Simulation summary

compound  case  theory  remark  mean bond length in cation layer 1 (counted from the surface, mean of both faces) [Å]  mean bond length in cation layer 2 (counted from the surface, mean of both faces) [Å]  mean bond length in cation layer 3 (counted from the surface, mean of both faces) [Å]
polar o-phase (Pca21) Hf₀.₅Zr₀.₅O₂ (010) film with 6 layers of metal ions and vacuum on both sides  polar axis c, Hf and Zr in alternate planes, with 2 HF taken up on each face per 27 Å² cell  r2SCAN+rVV10  not checked against measurements  2.111  2.141  2.141
t-HfO₂ (001) slab in vacuum (P42/nmc, 6 cation layers)  indexed on a 3.6 × 3.6 × 5.2 Å cell, with 2 HCl taken up on each face per 25 Å² cell  r2SCAN+rVV10  not checked against measurements  2.167  2.141  2.142